Computed values

α-GaN, Si_Ga-Cd_Ga complex, charge +1, spin 1/2, about C1 symmetry, nucleus: Ga with 4 N at 1.93 to 1.97 Å, 5.16 Å from the atom with the most spin by r²SCAN on HSE06 geometries (remark: the isotropic part lacks core polarization; in a test radical the isotropic part was over 25% off the all-electron value) -> ⁶⁹Ga isotropic hyperfine coupling -23.1 MHz, dipolar hyperfine coupling T(⁶⁹Ga) (A∥ = A_iso + 2T) 2.77 MHz